Calculated properties

At the PBEsol level, Ti substituting for In in Ba3In2O5F2 in I4/mmm (1 in 4) shows a lattice constant a of 4.170 Å, a lattice constant c of 22.55 Å, a mean distance from the doped site to its 5 nearest neighbours of 1.936 Å and a change in volume per atom of -0.709 %.

According to rev-vdW-DF2, ZrWSe2Te2 in No. 156 has a lattice constant a of 3.565 Å and a lattice constant c of 13.64 Å.

At the PBE+D3(BJ) level, HfZrS4 in No. 10 shows a lattice constant a of 5.731 Å, a lattice constant b of 3.620 Å, a lattice constant c of 6.265 Å, a density of 5.084 g/cm³, a mean distance to the nearest neighbour of 2.543 Å and a β of the conventional cell of 90.03 °.

According to PBE, a Cl_Se center in Se in No. 152 (-0.8% (0001) epitaxial strain, dopant fraction 1/27) has a lattice constant a of 4.029 Å, a lattice constant c of 5.362 Å, a mean distance from the doped site to its 2 nearest neighbours of 2.637 Å and a change in volume per atom of 1.540 %.

At the PBEsol level, a P_Si center in ε-FeSi in No. 198 (with 6.25% phosphorus) shows a lattice constant a of 4.420 Å, a mean distance from the doped site to its 13 nearest neighbours of 2.537 Å and a change in volume per atom of -0.197 %.

At the LDA level, white tin (Sn) shows a lattice constant a of 5.781 Å, a lattice constant c of 3.135 Å, a density of 7.526 g/cm³, a mean distance to the nearest neighbour of 2.995 Å and a shortest distance between two atoms of 2.995 Å. As measured, it has a = 5.831, c = 3.182 Å (β) and a density of 7.3 g/cm³ (A5, 298 K).

According to PBE+D3(BJ), an As_S center (next to 3 Zr) in ZrTiS4 in No. 164 (1 out of 16) has a lattice constant a of 3.497 Å, a lattice constant c of 11.11 Å, a mean distance from the doped site to its 3 nearest neighbours of 2.699 Å and a change in volume per atom of -1.408 %.

At the PBE level, La3Sc2InN6 in No. 156 shows a lattice constant a of 3.513 Å and a lattice constant c of 17.09 Å.

According to PBEsol, a Pb_Al center in YGaAl2N4 in No. 111 (1 out of 8) has a lattice constant a of 4.663 Å, a lattice constant c of 4.726 Å, a mean distance from the doped site to its 4 nearest neighbours of 2.340 Å and a change in volume per atom of 3.776 %.

At the PBEsol level, wurtzite CdS shows a lattice constant a of 4.122 Å and a lattice constant c of 6.707 Å. As measured, CdS (P63mc) has a = 4.14, c = 6.71 Å (wurtzite, 300 K).

According to PBEsol, Mg2SnSiN4 in I-4 has a lattice constant a of 4.711 Å and a lattice constant c of 8.799 Å.

At the PBEsol level, tetragonal WSi2 ((001) biaxial strain, ε∥ = -1.2%) shows a lattice constant a of 3.165 Å and a lattice constant c of 7.856 Å. As measured, unstrained WSi2 (C11, I4/mmm) has a = 3.211, c = 7.868 Å.